PBEsol ΔSCF on r2SCAN+rVV10 geometries gives a C atom (bonded to H, O and 2 C) of intact adsorbed AlMe2(OiPr) on α-cristobalite SiO2(101) with 2.4 OSiMe3 and 2.4 OH per nm² (coverage 0.61 per nm²) (remark: its lab check passed, but had no case like this; one of several forms of this termination) an EB(C 1s) (adsorbate-free surface E_vac = 0, calibrated to one experimental line) of 290.38 eV.
r2SCAN on r2SCAN+rVV10 geometries predicts that a freestanding anatase-phase (I41/amd) TiO2 nanosheet with (001) faces and 6 cation layers (double-sided adsorption, 1 H2O per side per (2×2) cell of 57 Å²) (remark: not checked against measurements; sensitive to the arrangement of H) has a magnitude of the vacuum-level step across the film of 0.00 eV.